Computed values

ωB97M-V//ωB97X-D3(BJ) predicts that gas-phase NiF homolysis to Ni and F (remark: not checked against measurements) has a bond dissociation energy at 0 K of 4.49 eV.
B2GP-PLYP-D3(BJ)//ωB97X-D3(BJ) predicts that the Pd⁺ + PF$_3$ + 2e⁻ product channel in the electron ionization of gas-phase Pd(PF$_3$) (remark: not checked against measurements) has a thermodynamic threshold (T = 0 K) of 10.43 eV.
rev-vdW-DF2 gives 2L ZrSe$_2$ with antiparallel AbC-AcB stacking order (with -4% biaxial strain applied, stacking notation starts at the bottom, capitals mark anions) (remark: not checked against measurements; rough, as the gap is nearly or fully closed) a VBM relative to the vacuum level above of -5.287 eV and an energy of the conduction band bottom with the top-side vacuum level set to zero of -5.482 eV.
DD-RSH-CAM predicts that Re substituting for Si (Re$_{\mathrm{Si}}$) in zinc-blende Ge$_{0.5}$Si$_{0.5}$ in F$\bar{4}$3m has a nearest-neighbour Re–Ge distance, charge state +1 of 2.46 angstrom, a Re dopant offset from the lattice site at q = +1 of 0.15 angstrom, a nearest-neighbour Re–Ge distance, charge state 0 of 2.41 angstrom, a Re dopant offset from the lattice site at q = 0 of 0.11 angstrom, a nearest-neighbour Re–Ge distance, charge state -1 of 2.38 angstrom and a Re dopant offset from the lattice site at q = -1 of 0.02 angstrom.
HSE06 on r2SCAN geometries predicts that an H atom (neighbours Zn at 1.63 Å (which has 3 O), Zn at 1.71 Å (3 O); nearest O at 2.60 and 2.69 Å) at interstitial H (charge -1; as H on metal; nearest metals Zn at 1.6 Å, Zn at 1.7 Å, Zn at 2.5 Å, Zn at 2.9 Å and Zn at 3.1 Å) in low-density non-crystalline InGaZnO$_4$ (mass density 5.53 g/cm³) (remark: such values missed their lab check, which had only other elements; a learned potential made the glass; usually not the lowest form at this charge; includes a lasting rearrangement of the glass) has a ²H quadrupole coupling constant C_Q of 0.054 MHz and an asymmetry parameter η of the electric field gradient tensor of 0.74.
HSE06 + Boltzmann transport with a constant mean free path gives YNi$_2$B$_2$ in C2/c (structure optimized with r2SCAN, axes chosen so that a > c > b) (remark: the same calculation in r2SCAN missed its lab check; so anisotropic that a polycrystal's value can lie far from the mean) an ordinary R$_H$ at 295 K (low-field limit, directional average, negative if electron-like) of 0.512 ×10⁻¹⁰ m³/C.
harmonic transition-state theory on rev-vdW-DF2 gives splitting of Co(CH$_2$CHCH$_2$)(CO)* into Co(CO)* + CH$_2$CHCH$_2$* on the mixed cobalt/silicon-terminated CoSi(100) surface (remark: this method missed its lab check on barriers; the saddle has no imaginary mode on a rigid slab) a log₁₀ of the forward rate constant k$_f$ (s⁻¹) at 200 °C of 2.4, a log₁₀ of the forward rate constant k$_f$ (s⁻¹) at 300 °C of 4.4, a log₁₀ of the forward rate constant k$_f$ (s⁻¹) at 400 °C of 5.8 and a log10 of the site-normalized backward rate constant in s⁻¹ at unit coverages, 300 °C of 7.3.
binary-encounter-Bethe (BEB) theory on Hartree-Fock orbitals with an ωB97M-V threshold gives gaseous Nb(NMe2) (name: (dimethylamido)niobium) (remark: not checked against measurements; Hartree-Fock's electronic state may differ from DFT's) an electron-impact ionization rate constant (Maxwellian EEDF, T$_e$ = 2 eV) of 2.1e-15 m³/s, an electron-impact ionization rate constant (Maxwellian EEDF, T$_e$ = 3 eV) of 9.1e-15 m³/s, an electron-impact ionization rate constant (Maxwellian EEDF, T$_e$ = 5 eV) of 3.6e-14 m³/s and an electron-impact ionization rate constant (Maxwellian EEDF, T$_e$ = 10 eV) of 1.3e-13 m³/s.
binary-encounter-Bethe (BEB) theory on Hartree-Fock orbitals with an ωB97M-V threshold predicts that gaseous Sn(SiH3)4 (name: tetrakis(silyl)tin) (remark: not checked against measurements) has a total electron impact ionisation cross-section at 10 eV of 0.594 Å², a total electron impact ionisation cross-section at 12 eV of 2.14 Å², a total electron impact ionisation cross-section at 15 eV of 5.29 Å², a total electron impact ionisation cross-section at 20 eV of 11.1 Å², a total electron impact ionisation cross-section at 30 eV of 18.4 Å² and a total electron impact ionisation cross-section at 50 eV of 22.3 Å².
r2SCAN+rVV10 gives the etch step *Al + *NH2 + HCl(g) + H2O(g) → *Al-Cl + H2O(g) + NH3(g) (HCl turning NH2 into NH3, with H2O as the proton's relay) on (0001)-oriented AlN whose top Al sites are 75% NH$_2$-covered and otherwise NH$_3$-covered (cell area 1.00 nm²) (remark: not checked against measurements; the polar slab has an unscreened field) an E$_{act}$ relative to an intermediate state of 1.36 eV, a transition-state energy relative to the separated reactants of -0.41 eV and a reverse activation barrier relative to the adsorbed products of 1.39 eV.
DFT (r2SCAN) predicts that the complex of two copper atoms replacing two aluminum atoms in Al in Fm$\bar{3}$m (108-site cell, d$_{pair}$ = 4.86 Å, site-to-site distance 4.88 Å, 2 host neighbors in common) has a change in relaxation volume upon pair formation of 0.5 Å^3, a maximum displacement d$_{max}$ of the host atoms of 0.04 angstrom, a q$_{Bader}$(Cu) of -0.81 e, a nearest Cu–Al separation of 2.76 angstrom and a Cu off-site displacement of 0.01 angstrom.
DFT (r2SCAN) predicts that the Al-S pair (Al on Cu's site and S on Cu's site) in Cu in Fm-3m (108-site supercell, 5.13 Å apart, on lattice sites 5.05 Å apart, sharing 1 host neighbour) has a change in relaxation volume upon pair formation of -0.1 Å^3, a maximum displacement d$_{max}$ of the host atoms of 0.04 angstrom, a q$_{Bader}$(Al) of 1.77 e, a nearest Al–Cu separation of 2.53 angstrom, an Al off-site displacement of 0.02 angstrom and a q$_{Bader}$(S) of -0.76 e.